Simulation summary

1. clean Si(001)-2×1, reaction SnH4(g) → SnH3* + H* (dissociative adsorption) at neighbouring atoms of two dimers in one row (bare Si and bare Si), 2.36 nm² cell: transition-state theory on RPBE//r2SCAN+rVV10 (remark: r2SCAN+rVV10 missed its lab check on barriers; a barrierless path may exist; a state with two lone dangling bonds may have a lower, spin-polarized form) log10 of the reaction rate per free site in s⁻¹ from the gas at 1 Torr and 1000 °C 2.4